Simulation summary

Calculations on La$_{3}$FeO$_{7}$ (lanthanum iron oxide) (space group No. 63) with r²SCAN+U yield a vib. free energy (50 K) of 53 meV per atom, a vib. free energy (100 K) of 50 meV per atom, a vib. free energy (200 K) of 38 meV per atom, a vib. free energy (298 K) of 18 meV per atom, a vib. free energy (600 K) of -84 meV per atom and a vib. free energy (1000 K) of -276 meV per atom.
With r²SCAN, we obtain for AgMnSe2 (space group R3m) a vib. free energy (50 K) of 21 meV per atom, a vib. free energy (100 K) of 13 meV per atom, a vib. free energy (200 K) of -16 meV per atom, a vib. free energy (298 K) of -57 meV per atom, a vib. free energy (600 K) of -224 meV per atom and a vib. free energy (1000 K) of -507 meV per atom.
Calculations on Zn2FeCr3O8 (space group R-3m) with r²SCAN+U yield a vib. free energy (50 K) of 72 meV per atom, a vib. free energy (100 K) of 72 meV per atom, a vib. free energy (200 K) of 65 meV per atom, a vib. free energy (298 K) of 52 meV per atom, a vib. free energy (600 K) of -23 meV per atom and a vib. free energy (1000 K) of -177 meV per atom.
With r²SCAN, we obtain for the Zr-Ti-Ga compound Zr$_{3}$Ti$_{2}$Ga$_{3}$ (space group No. 193) a vib. free energy (50 K) of 31 meV per atom, a vib. free energy (100 K) of 28 meV per atom, a vib. free energy (200 K) of 11 meV per atom, a vib. free energy (298 K) of -17 meV per atom, a vib. free energy (600 K) of -147 meV per atom and a vib. free energy (1000 K) of -378 meV per atom.
Calculations on CaMg(AsO$_{4}$)F (space group No. 15) with r²SCAN yield a vib. free energy (50 K) of 71 meV per atom, a vib. free energy (100 K) of 69 meV per atom, a vib. free energy (200 K) of 61 meV per atom, a vib. free energy (298 K) of 45 meV per atom, a vib. free energy (600 K) of -39 meV per atom and a vib. free energy (1000 K) of -205 meV per atom.
Calculations on NaMnAs (sodium manganese arsenide) (space group No. 129) with r²SCAN yield a vib. free energy (50 K) of 29 meV per atom, a vib. free energy (100 K) of 25 meV per atom, a vib. free energy (200 K) of 6 meV per atom, a vib. free energy (298 K) of -25 meV per atom, a vib. free energy (600 K) of -161 meV per atom and a vib. free energy (1000 K) of -402 meV per atom.
Calculations on Pd$_{5}$ZnSe (palladium zinc selenide) (space group No. 123) with r²SCAN yield a vib. free energy (50 K) of 25 meV per atom, a vib. free energy (100 K) of 20 meV per atom, a vib. free energy (200 K) of -3 meV per atom, a vib. free energy (298 K) of -37 meV per atom, a vib. free energy (600 K) of -184 meV per atom and a vib. free energy (1000 K) of -440 meV per atom.
With r²SCAN, we obtain for Sr$_{2}$PdF$_{6}$ (strontium palladium fluoride) (space group No. 64) a vib. free energy (50 K) of 43 meV per atom, a vib. free energy (100 K) of 41 meV per atom, a vib. free energy (200 K) of 27 meV per atom, a vib. free energy (298 K) of 3 meV per atom, a vib. free energy (600 K) of -111 meV per atom and a vib. free energy (1000 K) of -320 meV per atom.
Calculations on BaGdCuTe3 (space group Cmcm) with r²SCAN+rVV10 yield a vib. free energy (50 K) of 17 meV per atom, a vib. free energy (100 K) of 9 meV per atom, a vib. free energy (200 K) of -22 meV per atom, a vib. free energy (298 K) of -64 meV per atom, a vib. free energy (600 K) of -239 meV per atom and a vib. free energy (1000 K) of -531 meV per atom.
Calculations on LiGdCl$_{4}$ (lithium gadolinium chloride) (space group No. 88) with r²SCAN yield a vib. free energy (50 K) of 32 meV per atom, a vib. free energy (100 K) of 28 meV per atom, a vib. free energy (200 K) of 9 meV per atom, a vib. free energy (298 K) of -21 meV per atom, a vib. free energy (600 K) of -155 meV per atom and a vib. free energy (1000 K) of -392 meV per atom.
Calculations on CaCuIrO5 (space group P1) with r²SCAN yield a vib. free energy (50 K) of 63 meV per atom, a vib. free energy (100 K) of 61 meV per atom, a vib. free energy (200 K) of 51 meV per atom, a vib. free energy (298 K) of 33 meV per atom, a vib. free energy (600 K) of -59 meV per atom and a vib. free energy (1000 K) of -236 meV per atom.
Calculations on Pd$_{2}$P$_{2}$O$_{7}$ (space group No. 15) with r²SCAN yield a vib. free energy (50 K) of 91 meV per atom, a vib. free energy (100 K) of 89 meV per atom, a vib. free energy (200 K) of 81 meV per atom, a vib. free energy (298 K) of 67 meV per atom, a vib. free energy (600 K) of -9 meV per atom and a vib. free energy (1000 K) of -160 meV per atom.
Calculations on Ba$_{2}$SiSe$_{2}$S$_{2}$ (space group No. 11) with r²SCAN+rVV10 yield a vib. free energy (50 K) of 32 meV per atom, a vib. free energy (100 K) of 26 meV per atom, a vib. free energy (200 K) of 3 meV per atom, a vib. free energy (298 K) of -31 meV per atom, a vib. free energy (600 K) of -177 meV per atom and a vib. free energy (1000 K) of -428 meV per atom.
Calculations on GdWO$_{4}$Cl (space group No. 12) with r²SCAN yield a vib. free energy (50 K) of 60 meV per atom, a vib. free energy (100 K) of 57 meV per atom, a vib. free energy (200 K) of 42 meV per atom, a vib. free energy (298 K) of 19 meV per atom, a vib. free energy (600 K) of -89 meV per atom and a vib. free energy (1000 K) of -288 meV per atom.
Calculations on Ba$_{2}$YAg$_{5}$S$_{6}$ (barium yttrium silver sulfide) (space group No. 12) with r²SCAN yield a vib. free energy (50 K) of 25 meV per atom, a vib. free energy (100 K) of 19 meV per atom, a vib. free energy (200 K) of -6 meV per atom, a vib. free energy (298 K) of -43 meV per atom, a vib. free energy (600 K) of -197 meV per atom and a vib. free energy (1000 K) of -462 meV per atom.
With r²SCAN, we obtain for Y$_{3}$MnGaS$_{7}$ (yttrium manganese gallium sulfide) (space group No. 173) a vib. free energy (50 K) of 37 meV per atom, a vib. free energy (100 K) of 34 meV per atom, a vib. free energy (200 K) of 18 meV per atom, a vib. free energy (298 K) of -8 meV per atom, a vib. free energy (600 K) of -129 meV per atom and a vib. free energy (1000 K) of -349 meV per atom.
Calculations on the Pa-Pt compound PaPt$_{5}$ (space group No. 216) with r²SCAN yield a vib. free energy (50 K) of 18 meV per atom, a vib. free energy (100 K) of 10 meV per atom, a vib. free energy (200 K) of -20 meV per atom, a vib. free energy (298 K) of -62 meV per atom, a vib. free energy (600 K) of -235 meV per atom and a vib. free energy (1000 K) of -524 meV per atom.
With r²SCAN+rVV10, we obtain for C$_{7}$H$_{3}$N$_{2}$NaO$_{6}$ (space group No. 152) a vib. free energy (50 K) of 157 meV per atom, a vib. free energy (100 K) of 155 meV per atom, a vib. free energy (200 K) of 148 meV per atom, a vib. free energy (298 K) of 136 meV per atom, a vib. free energy (600 K) of 75 meV per atom and a vib. free energy (1000 K) of -47 meV per atom.
With r²SCAN+U, we obtain for SmMn(SeO$_{3}$)$_{2}$Cl (space group No. 2) a vib. free energy (50 K) of 60 meV per atom, a vib. free energy (100 K) of 57 meV per atom, a vib. free energy (200 K) of 44 meV per atom, a vib. free energy (298 K) of 23 meV per atom, a vib. free energy (600 K) of -79 meV per atom and a vib. free energy (1000 K) of -271 meV per atom.
Calculations on YSnF7 (space group P21/c) with r²SCAN yield a vib. free energy (50 K) of 52 meV per atom, a vib. free energy (100 K) of 49 meV per atom, a vib. free energy (200 K) of 37 meV per atom, a vib. free energy (298 K) of 16 meV per atom, a vib. free energy (600 K) of -88 meV per atom and a vib. free energy (1000 K) of -283 meV per atom.
Calculations on SrPdF4 (space group I4/mcm) with r²SCAN yield a vib. free energy (50 K) of 45 meV per atom, a vib. free energy (100 K) of 43 meV per atom, a vib. free energy (200 K) of 28 meV per atom, a vib. free energy (298 K) of 5 meV per atom, a vib. free energy (600 K) of -108 meV per atom and a vib. free energy (1000 K) of -314 meV per atom.
With r²SCAN, we obtain for SrO$_{2}$ (strontium oxide) (space group No. 15) a vib. free energy (50 K) of 54 meV per atom, a vib. free energy (100 K) of 52 meV per atom, a vib. free energy (200 K) of 39 meV per atom, a vib. free energy (298 K) of 18 meV per atom, a vib. free energy (600 K) of -86 meV per atom and a vib. free energy (1000 K) of -281 meV per atom.
With r²SCAN+rVV10, we obtain for C$_{6}$H$_{12}$MnN$_{8}$O$_{4}$ (space group No. 2) a vib. free energy (50 K) of 192 meV per atom, a vib. free energy (100 K) of 191 meV per atom, a vib. free energy (200 K) of 185 meV per atom, a vib. free energy (298 K) of 174 meV per atom, a vib. free energy (600 K) of 120 meV per atom and a vib. free energy (1000 K) of 8 meV per atom.
With r²SCAN+U, we obtain for CoTi$_{4}$(PO$_{4}$)$_{6}$ (space group No. 148) a vib. free energy (50 K) of 93 meV per atom, a vib. free energy (100 K) of 92 meV per atom, a vib. free energy (200 K) of 85 meV per atom, a vib. free energy (298 K) of 73 meV per atom, a vib. free energy (600 K) of 2 meV per atom and a vib. free energy (1000 K) of -142 meV per atom.